Simulation summary

compound	case	theory	remark	binding energy (positive if bound) relative to interstitial H 5.9 Å into the amorphous SiO2 (Fermi level at the VBM of β-Ga2O3) [eV]	binding energy (positive if bound) relative to interstitial H 5.9 Å into the amorphous SiO2 (Fermi level at mid-gap of β-Ga2O3) [eV]
V_O + H near the interface of amorphous SiO<sub>2</sub> on beta-Ga<sub>2</sub>O<sub>3</sub>(-201)	1.0 Å from interface 1 on the β-Ga<sub>2</sub>O<sub>3</sub> side	HSE06 hybrid DFT	one site in one model; the passivant doesn't stay bonded at the defect; an unsure charge correction; its depth differs with its charge; not checked against measurements	0.62	0.62